{"compound": "(110) face of rutile TiO2 without adsorbates", "system": "etch step CH3Cl(g) → CH3 (on 1 O) + Cl (on 1 Ti) (CH3Cl breaking its C-Cl bond), A = 1.15 nm² per surface cell", "method": "r2SCAN+rVV10", "remark": "sensitive to the slab's thickness", "Cl-C distance at the transition state (a bond that the reaction breaks) [Å]": 2.36, "lower bound on the transition state's imaginary frequency [cm-1]": 592}
{"compound": "bare β-Si3N4(0001)", "system": "etch step CH3Cl(g) → CH3 (on 1 N) + Cl (on 1 Si) (CH3Cl breaking its C-Cl bond), 1.50 nm² cell", "method": "r2SCAN+rVV10", "remark": "the surface is metastable, as it has a lower form", "Cl-C distance at the transition state (a bond that the reaction breaks) [Å]": 2.31, "lower bound on the transition state's imaginary frequency [cm-1]": 408}
{"compound": "clean (100) surface of NiO", "system": "etch step CH3Cl(g) → CH3 (on 1 Ni) + Cl (on 1 Ni) (CH3Cl breaking its C-Cl bond), A = 1.38 nm² per surface cell", "method": "r2SCAN+rVV10", "remark": "a structure isn't fully relaxed; its electronic state is in doubt; no Hubbard U", "Cl-C distance at the transition state (a bond that the reaction breaks) [Å]": 2.94, "lower bound on the transition state's imaginary frequency [cm-1]": 159}